* barium magnesium niobate (P-3m1), neutral O monovacancy (next to 2 Nb), cell size N_atoms = 30: r²SCAN net spin moment of the cell 0.001 μB, largest spin moment on one atom 0.000 μB
* LuYO3 (P3m1), Ca substituting for Lu, 1 in 6: PBEsol (remark: doubtful) net spin moment of the cell 0.211 μB, largest spin moment on one atom 0.015 μB